Calculated properties

Within ωB97X-D3(BJ), the metathesis reaction Al(CH3)3 + AlH3 → AlH(CH3)2 + AlH2(CH3) in the gas phase is found to have an Al-H bond length in the first product (bond formed by the reaction) of 1.59 Å, a Mayer's bond order for the new aluminum-hydrogen bond in the first-listed product of 0.94, an Al Hirshfeld charge (first product) of 0.55 e, a length of the newly formed Al–C bond in the second product of 1.95 Å, a Mayer's bond order for the new aluminum-carbon bond in the second-listed product of 1.07 and a net charge on Al in the second product from Hirshfeld population analysis of 0.52 e. Within ωB97X-D3(BJ), the metathesis reaction AlCl3 + Si2H6 → AlHCl2 + SiH3SiH2Cl in the gas phase is found to have an Al-H bond length in the first product (bond formed by the reaction) of 1.56 Å, a Mayer's bond order for the new aluminum-hydrogen bond in the first-listed product of 0.96, an Al Hirshfeld charge (first product) of 0.54 e, a length of the newly formed Si–Cl bond in the second product of 2.06 Å, a Mayer's bond order for the new silicon-chlorine bond in the second-listed product of 1.11 and a reaction-site Si charge in product 2 (Hirshfeld partitioning) of 0.25 e. Within ωB97X-D3(BJ), gaseous AlH2(tBu)⁺ (doublet, cation of: (tert-butyl)dihydridoaluminium) is found to have a center-to-ligand Al-H separation of 1.557 Å, a center-to-ligand Al-C separation of 2.174 Å, an angle between the Al–C and Al–H bonds of 109 ° and an angle subtended at Al by two H atoms of 142 °. the transition state of the gas-phase ligand exchange WH2Cp2 + AlCl3 → WHCp2Cl + AlHCl2 (singlet path) was studied in ωB97X-D3(BJ), where its d(Al–H) of the forming bond equals 1.59 Å and its Mayer bond order of the forming Al-H bond equals 0.68.